r²SCAN+rVV10 gives Ta2B(101) grown on ScAlN2(100) [wurtzite (11-20)] (remark: this method failed a lab check: work of separation) a separation work of 2.93 J m⁻².

r²SCAN+rVV10 predicts that ZrRu(110) grown on RuSi(110) (remark: this method failed a lab check: work of separation) has a separation work of 4.51 J m⁻².